DFT results

formula; symmetry; case; measured; theory; result
WTiO4; Cmmm; +3% uniaxial strain along [100]; -; DFT-PBE; "lattice constant a 6.885 Å; lattice constant b 6.940 Å; lattice constant c 2.838 Å; density 7.243 g/cm³; mean distance to the nearest neighbour 2.013 Å; shortest distance from W to its first shell of neighbours 2.007 Å"
24R-SiC; R3m; +1.5% biaxial strain in the (0001) plane; unstrained SiC (cubic, F-43m): smallest direct gap = 6.0 eV (300 K); GFN1-xTB (tight binding); theoretical smallest direct gap 2.828 eV